at 0 K, r2SCAN run on SnCaN2 (Pna2_1) finished: largest clamped Pockels coefficient r = 1.21 pm/V, largest clamped n³r over the permittivity along the field = 1.36 pm/V, clamped n³r in the best direction = 15.9 pm/V
at 0 K, r2SCAN run on BaNdAlO4 (I4mm) finished: largest clamped Pockels coefficient r = 10.96 pm/V, largest clamped n³r over the permittivity along the field = 2.81 pm/V, clamped n³r in the best direction = 96.0 pm/V